Calculated properties

According to r²SCAN, vanadium on the tin site (site 1 of 2) in monoclinic GeO<sub>8</sub>Sn<sub>3</sub> in C2/m (1 in 12) has a net spin moment of the cell of 1 μB and a largest spin moment on one atom of 0.821 μB. At the LAK level, sulfur on the phosphorus site (S<sub>P</sub>) in a sheet of AgBiClP (under +1% of biaxial strain in its plane, 25% S) (remark: doubtful) shows a net spin moment of the cell of 1 μB and a largest spin moment on one atom of 0.222 μB. According to WC, a neutral potassium vacancy (V<sub>K</sub>) in tetragonal KNiPS<sub>4</sub> in P4<sub>2</sub>/mnm (28-atom cell) has a net spin moment of the cell of 1 μB and a largest spin moment on one atom of 0.181 μB. According to PBEsol, nitrogen on the oxygen site (N<sub>O</sub>) (site 2 of 3) in orthorhombic O<sub>8</sub>Si<sub>3</sub>Ti in Immm (1 in 24) has a net spin moment of the cell of 1 μB. According to r2SCAN+D4, a neutral nitrogen vacancy (V<sub>N</sub>) (site 1 of 2) in β-silicon nitride (28-atom cell) (remark: doubtful) has a net spin moment of the cell of 0.500 μB and a largest spin moment on one atom of 0.038 μB. According to WC, mercury on the gallium site (Hg<sub>Ga</sub>) in rhombohedral AlGaO<sub>3</sub> in R3c (1 in 8) has a net spin moment of the cell of 1 μB and a largest spin moment on one atom of 0.140 μB. At the LDA level, a neutral Ba vacancy (8-fold site) in Ba3SnS5 in I4/mcm (36-atom cell) (remark: doubtful: the moment doesn't fit the electron count, so bands are partly filled on this k-mesh) shows a net spin moment of the cell of 1.75 μB and a largest spin moment on one atom of 0.383 μB. According to r2SCAN+D3(BJ)-ATM, arsenic on the selenium site (As<sub>Se</sub>) (site 2 of 3) in trigonal Ga<sub>2</sub>In<sub>2</sub>SSe<sub>3</sub> in P3m1 (8.33% As) (remark: doubtful: the moment doesn't fit the electron count, so bands are partly filled on this k-mesh) has a net spin moment of the cell of 0.568 μB and a largest spin moment on one atom of 0.070 μB.